First-principles data

compound	symmetry	system	functional	remark	result
TiSi$_2$	Fddd, orthorhombic	isolated 0.64 nm thick (001) slab, axes chosen so that a < b < c, 3-atomic-layer slab, ordered oxygen overlayer on the upper surface, coverage 5.1 atoms nm⁻², 300 K, current in the [100] direction	PBEsol on rescaled r2SCAN geometries	not checked against measurements	ballistic conductance per width 2.79 G₀/nm; ballistic conductance per cross-sectional area 0.339 ×10¹⁵ S/m²; ratio to the bulk's ballistic conductance per area 0.504; ratio to the bulk's conductivity (at the same constant relaxation time) 0.224; ratio to the clean film's ballistic conductance (along the same crystal direction) 0.545
amorphous indium gallium oxide with an atomic In:Ga ratio of 1:5	-	H atom (neighbours Ga at 1.66 Å (which has 3 O), Ga at 1.71 Å (4 O); nearest O at 2.46 and 2.63 Å) at an O vacancy holding one H (charge 0; as H on metal; the missing O was bonded to 3 Ga; nearest metals Ga at 1.8 Å, Ga at 1.9 Å, Ga at 2.2 Å, Ga at 3.3 Å and In at 3.9 Å)	HSE06 on r2SCAN geometries	not checked against measurements; a learned potential made the glass; the structure isn't a minimum in HSE06; this form is never the stable one in HSE06	isotropic ¹H hyperfine coupling 9.5 MHz; principal ¹H hyperfine value (smallest in size) 7.2 MHz; principal ¹H hyperfine value (middle in size) 7.7 MHz; principal ¹H hyperfine value (largest in size) 13.5 MHz
gas-phase reaction La(iPrCp)3 + HF → La(iPrCp)2F + iPrCpH	-	-	ωB97M(2)//PBE0-D3(BJ)	not checked against measurements; the saddle lies below the separated products; the reactants first form a complex; the barrier from the reactants' complex may be much higher	activation enthalpy at 298 K (one step, from separated reactants) -14.4 kJ/mol
gas-phase electron-impact dissociative ionization e + ZrF(OH)$_3$ → Zr(OH)$_3$⁺ + F + 2e	-	-	B2GP-PLYP-D3(BJ)//ωB97X-D3(BJ)	not checked against measurements	thermochemical threshold energy at 0 K 13.03 eV
Al$_2$O$_3$ on the In-terminated InP(001) surface	-	model's 26 Al atoms bonded to five O in the amorphous Al2O3 in a stack	PBEsol on HSE06 geometries	atoms' shifts narrowly missed their lab check; one small model of the interface; the frozen core made Al's shifts 12% off in test molecules	mean initial-state Al 2p binding-energy shift (relative to the mean line inside the amorphous Al2O3) 0.01 eV; lowest initial-state Al 2p binding-energy shift (relative to the mean line inside the amorphous Al2O3) -0.55 eV; highest initial-state Al 2p binding-energy shift (relative to the mean line inside the amorphous Al2O3) 0.57 eV
amorphous InGaZnO$_4$	-	O atom (bonded to 2 In and 1 Zn; 3.81 Å from the defect) at interstitial H (charge +1; as a hydroxyl; nearest metals Ga at 2.4 Å, In at 2.5 Å, In at 2.7 Å, In at 2.9 Å and In at 3.0 Å)	r2SCAN meta-GGA	not checked against measurements; a learned potential made the glass; without the cell's charged background, about 0.2 eV higher per unit of positive charge; with the core hole its sign may differ	initial-state O 1s binding-energy shift (relative to its element's mean in the defect-free film) -0.21 eV; initial-state O 1s binding-energy shift (relative to the same atom without the defect) 0.32 eV
aqueous-phase Si–C bond cleavage by H2O in a SiF$_3$-CH$_3$ cluster model of low-k organosilicate glass	-	no further explicit waters, etchant at 1 mol/L, direct path with no adduct	r2SCAN-D4/SMD//B3LYP-D4	this method missed its lab check	Gibbs energy of the reactant complex relative to the separated reactants (25 °C) 11.6 kJ/mol; Gibbs energy of the transition state relative to the separated reactants (Si-O forms, Si-C breaks and H transfer, 25 °C) 179.0 kJ/mol; Gibbs energy of the product complex relative to the separated reactants (25 °C) -66.0 kJ/mol
geminal-silanol-terminated α-quartz SiO$_2$(0001) (9.7 OH nm⁻²)	-	etch step (*O)Si(OH)3 + H2O(g) + H2O(g) → *OH + H2O(g) + Si(OH)4(g) (H2O breaking the last Si-O back bond, with a second H2O as the proton's relay; once the site has reacted with 1 H2O), A$_{cell}$ = 1.44 nm²	RPBE//r2SCAN+rVV10	r2SCAN+rVV10 missed its lab check on barriers; a better way to the gas may need less; a higher saddle may lie on the way	overall barrier (largest rise from any state to a later one, desorption included) 2.77 eV
SiBr3I adsorbed on Mo/Si-terminated tetragonal MoSi2(110)	-	-	detailed balance with unit sticking on r2SCAN+rVV10//rev-vdW-DF2	the same calculation in rev-vdW-DF2 missed its lab check on binding energies	log10 of the desorption rate constant in s⁻¹ (200 °C) -9.9; log10 of the desorption rate constant in s⁻¹ (300 °C) -5.3; log10 of the desorption rate constant in s⁻¹ (400 °C) -2.1
hydroxylated MgO(111), with 13.1 bridging OH per nm²	-	C atom (in C6H6N; bonded to H and 2 C; one of 5 alike) of the adsorbed product of the step OH* + aniline → NHPh* + H2O, coverage 1.09 per nm²	r2SCAN ΔSCF on r2SCAN+rVV10 geometries	not checked against measurements; the product may have lower forms	core-level C 1s binding-energy shift (relative to C bonded to H and 2 C in gaseous aniline, 1.39 and 1.40 Å from its heavy neighbours) -2.81 eV; initial-state part of the C 1s shift (relative to C bonded to H and 2 C in gaseous aniline, 1.39 and 1.40 Å from its heavy neighbours) -1.67 eV; final-state (screening) part of the C 1s shift (relative to C bonded to H and 2 C in gaseous aniline, 1.39 and 1.40 Å from its heavy neighbours) -1.14 eV
adsorbate-free (111) surface of CoSi$_2$ with Si/Co/Si as its top three atomic layers	-	surface Co atom (bonded to 7 Si, and to Cl of the adsorbate; 0.5 Å below the adsorbate-free surface's top heavy atom) beside reacted WCl5 (split into Cl2W (on Co and Si), 2 × Cl (on Si) and Cl (on Co and Si)), areal coverage of 0.91 per square nanometer	r2SCAN+rVV10	other products may be lower	shortest bond length Co-Si 2.26 Å; longest bond length Co-Si 2.38 Å; bond length Co-Cl (to the adsorbate) 2.37 Å
TaN	P-6m2	free-standing 0.72 nm thick (0001) film, 5 atomic layers, both faces Ta-terminated, with 6.7 N atoms/nm² adsorbed in an ordered layer on the top face, 300 K, current along [11-20]	PBEsol + non-self-consistent spin-orbit coupling on rescaled r2SCAN geometries	not checked against measurements	ballistic conductance per width (Fermi level shifted by -0.2 eV) 8.13 G₀/nm; ballistic conductance per width (Fermi level shifted by -0.1 eV) 7.83 G₀/nm; ballistic conductance per width (Fermi level shifted by +0.1 eV) 6.93 G₀/nm; ballistic conductance per width (Fermi level shifted by +0.2 eV) 6.81 G₀/nm
hcp Ru(0001) roughened by 0.5 monolayer of its own atoms on random lattice sites and then under a thin melt-quenched RuO2 layer	-	layer of 41 atoms per nm², mean of 2 samples, 101 Å² surface cell	PBEsol + Boltzmann transport	the same calculation in r2SCAN missed its lab check; a learned potential made the layer	diffuseness 1 - p of electron scattering (share of drift momentum lost, 0 if specular) 0.794; added resistivity times thickness per surface of a thick film 5.71 μΩ cm nm
a-Zn$_2$SiO$_4$	-	reaction Zn-O + H2O → Zn-OH + H-O of one molecule with one Zn-O bond, at a representative 2.07 Å Zn–O bond, with the attacked Zn coordinated by 5 O, and the leaving O by 1 Si and 3 Zn at 96°, 117° and 121° to that bond	r2SCAN+rVV10	a learned potential made the glass; other bonds change too; rough, as the saddle's unstable mode wasn't resolved; a higher saddle may lie on the way	zero-point correction to the transition-state energy (relative to the free gas and the empty glass) 0.05 eV
antipolar orthorhombic (Pbca) HfO2 with Pb on 9.38% of the cation sites and compensating vacancies on 4.69% of the O sites	-	stress-free, one quasi-random Hf29Pb3O61 cell	DFT-LDA	not checked against measurements	shortest edge of the pseudocubic cell 4.982 Å; middle edge of the pseudocubic cell 5.077 Å; longest edge of the pseudocubic cell 5.213 Å
polar orthorhombic (Pca21) HfO2 with Fe on 6.25% of the cation sites and compensating vacancies on 1.56% of the O sites	-	stress-free, one quasi-random Hf30Fe2O63 cell, single domain, axis 1 the long one and 3 along the polarization as counted from fluorite	DFT-LDA	not checked against measurements	piezoelectric constant e33 -1.69 C/m²; piezoelectric constant e31 -1.83 C/m²; piezoelectric constant e32 -1.63 C/m²; piezoelectric constant e15 -0.27 C/m²; piezoelectric constant e24 0.65 C/m²